Simulation summary

Formula & Symmetry & Theory & Result \\
\hline
Au$_{5}$Cu$_{4}$Mn & P4/mmm & DFT-r2SCAN & local magnetic moment on Mn 4.18 Bohr magnetons \\
CePa$_3$Se$_8$ & R$\bar{3}$m & r²SCAN+rVV10 & local magnetic moment on Ce 0.97 Bohr magnetons \\
TiVMn2 & Fm-3m & DFT-r2SCAN & local magnetic moment on Ti -0.75 Bohr magnetons; local magnetic moment on V -1.65 Bohr magnetons; local magnetic moment on Mn 1.95 Bohr magnetons \\
SnNi$_{4}$Hf & F$\bar{4}$3m & DFT-r2SCAN & local magnetic moment on Hf -0.04 Bohr magnetons; local magnetic moment on Ni 0.15 Bohr magnetons \\
ordered Sr$_{2}$Ga$_{0.5}$Al$_{0.5}$ & P4/mmm & DFT-r2SCAN & local magnetic moment on Ga 0.15 Bohr magnetons; local magnetic moment on Al -0.15 Bohr magnetons \\
RhCu$_{6}$F$_{12}$ & R$\bar{3}$ & DFT-r2SCAN & local magnetic moment on Cu 0.43 Bohr magnetons; local magnetic moment on Rh -0.05 Bohr magnetons \\
AgF$_{4}$Mn & P2$_{1}$/c, #14 & r²SCAN+U & local magnetic moment on Mn 3.32 Bohr magnetons \\
FeAg$_{3}$O$_{4}$ & I$\bar{4}$2m & r²SCAN+U & local magnetic moment on Fe 3.44 Bohr magnetons; local magnetic moment on O -0.09 Bohr magnetons \\
UCs$_{2}$IBr$_{5}$ & I4mm & r²SCAN+U & local magnetic moment on U 1.97 Bohr magnetons \\
SnTiTlCl$_{6}$ & C2/c & r²SCAN+U+rVV10 & local magnetic moment on Ti 0.83 Bohr magnetons \\
Hf2TiPd9 & P4/mmm & DFT-r2SCAN & local magnetic moment on Ti 0.34 Bohr magnetons \\
Al$_{6}$ZnFe$_{5}$ & Cmmm & DFT-r2SCAN & local magnetic moment on Zn 0.04 Bohr magnetons \\
AlFe$_{5}$ & C2/m & DFT-r2SCAN & local magnetic moment on Al -0.15 Bohr magnetons \\
CaNi4Ir & Cmmm & DFT-r2SCAN & local magnetic moment on Ca -0.04 Bohr magnetons; local magnetic moment on Ir 0.37 Bohr magnetons \\
Mn6NiRh & P4/mmm & DFT-r2SCAN & local magnetic moment on Ni 0.41 Bohr magnetons; local magnetic moment on Rh 0.14 Bohr magnetons \\
C$_{14}$H$_{20}$CoN$_{10}$O$_{8}$ & P$\bar{1}$ & r²SCAN+rVV10 & local magnetic moment on Co 2.60 Bohr magnetons \\
Ru$_{2}$BaKO$_{8}$ & C2/m & DFT-r2SCAN & local magnetic moment on Ru 0.59 Bohr magnetons \\
CuMn$_{2}$Ti$_{3}$ & P4/mmm & DFT-r2SCAN & local magnetic moment on Mn 2.65 Bohr magnetons; local magnetic moment on Cu -0.04 Bohr magnetons \\
CuSc$_{2}$P$_{4}$O$_{14}$ & P2$_{1}$/c & DFT-r2SCAN & local magnetic moment on Cu 0.70 Bohr magnetons \\
CoNi9Zn2 & P4/mmm & DFT-r2SCAN & local magnetic moment on Co 2.15 Bohr magnetons; local magnetic moment on Zn -0.03 Bohr magnetons \\
Cr$_{2}$RbSe$_{4}$ & C2/m & r²SCAN+rVV10 & local magnetic moment on Cr 2.81 Bohr magnetons \\
RuCo$_{2}$Y$_{2}$ & C2/c & DFT-r2SCAN & local magnetic moment on Y -0.17 Bohr magnetons; local magnetic moment on Co 1.56 Bohr magnetons; local magnetic moment on Ru 0.76 Bohr magnetons \\
FrCuCmS3 & Cmcm & r²SCAN+rVV10 & local magnetic moment on Cu -0.29 Bohr magnetons; μ$_{Cm}$ 6.54 Bohr magnetons \\
NiCo$_{2}$Nb & R$\bar{3}$m & DFT-r2SCAN & local magnetic moment on Co 0.74 Bohr magnetons \\